When the (V_{Ga} + Ge_{Ga}) complex in wurtzite GaN in No. 186 (charge 0, spin 1, about C1 symmetry, nucleus: Ga with 4 N at 1.92 to 1.95 Å, 1.93 Å from the atom with the most spin) is calculated with DD-PBE0 on HSE06 geometries (remark: the isotropic part lacks core polarization), the gallium-69 contact hyperfine constant is -45.9 MHz and the anisotropic part (A∥ − a_iso)/2 of the ⁶⁹Ga hyperfine interaction is 1.52 MHz.